Calculated properties

When the reaction Ag* + TMEDA(g) → Ag(TMEDA)* (TMEDA = tetramethylethylenediamine) at a top Ag atom (originally bonded to 4 Cl) on AgCl (100) (1.81 nm² cell) is calculated with r2SCAN+rVV10 (remark: not checked against measurements; the whole slab distorted, so it may not be the real surface), the reaction energy for uptake of the ligand is -1.38 eV.

We ran RPBE on r2SCAN geometries on interstitial silicon diffusion in hexagonal vanadium nitride (VN) [P-6m2, #187] (remark: not checked against measurements) and found that its E$_m$ (3D) is 2.28 eV and its formation energy of the highest transition state for Si migration, referenced to bulk Si is 10.07 eV.